Computed values

formula	symmetry	functional	result
LaGaSb<sub>2</sub>	C222<sub>1</sub>, orthorhombic	PBEsol	a-axis lattice constant 4.329 Å; unit cell dimension b 22.70 Å; lattice constant c 4.364 Å; density ρ 7.001 g/cm3; average nearest-neighbor distance 2.909 Å
Sr<sub>4</sub>CoNbO<sub>8</sub>	Cmmm, orthorhombic	PBE+U	a-axis lattice constant 5.517 Å; unit cell dimension b 12.79 Å; lattice constant c 5.499 Å